Calculated properties

1. TaRu2In in Fm-3m: OFR2 (remark: doubtful: the average over energy may be far from the value at the Fermi level itself, and can even change the other way) average DOS within approximately ±0.2 eV of the Fermi level 0.153 states/eV per atom
2. ZnSe in Fm-3m, at 8 GPa: HSE average DOS within approximately ±0.2 eV of the Fermi level 0.134 states/eV per atom
3. In in I4/mmm: PBEsol+SOC average DOS within approximately ±0.2 eV of the Fermi level 0.454 states/eV per atom, average vF 14.85 10⁵ m/s
4. Hf2PdC in Cmcm: HSE average DOS within approximately ±0.2 eV of the Fermi level 0.378 states/eV per atom
5. Zr2HgSn in P4/mmm: r²SCAN average DOS within approximately ±0.2 eV of the Fermi level 0.702 states/eV per atom, average vF 4.265 10⁵ m/s
6. MoHf2Se3Te3 in P3m1, on the lattice of MoW2Se3Te3: r²SCAN+rVV10 average DOS within approximately ±0.2 eV of the Fermi level 0.292 states/eV per atom
7. WPt3 in P4/mmm: DFT-LDA average DOS within approximately ±0.2 eV of the Fermi level 0.748 states/eV per atom, average vF 5.357 10⁵ m/s
8. Y3N2 in R-3m: vdW-DF3-opt1 average DOS within approximately ±0.2 eV of the Fermi level 0.650 states/eV per atom
9. CdMnSi in P4/nmm, on the lattice of MgMnSi: rVV10 average DOS within approximately ±0.2 eV of the Fermi level 0.547 states/eV per atom, spin polarization around the Fermi energy -9.41 %, highest spin moment of any atom 1.774 Bohr magnetons
10. Mg2CoSn in P63/mmc, +1% biaxial strain in the (0001) plane: DFT-LDA average DOS within approximately ±0.2 eV of the Fermi level 0.607 states/eV per atom
11. AlB2-type TaB2 in P6/mmm, -1.5% uniaxial strain along [0001]: MVS average DOS within approximately ±0.2 eV of the Fermi level 0.336 states/eV per atom, average vF 8.646 10⁵ m/s
12. Ag3Cl5 in C2/m, +1% uniaxial strain along [010]: r²SCAN average DOS within approximately ±0.2 eV of the Fermi level 0.299 states/eV per atom, total energy per atom referenced to zero strain 0.039 meV per atom, uniaxial stress (tension positive) 0.256 GPa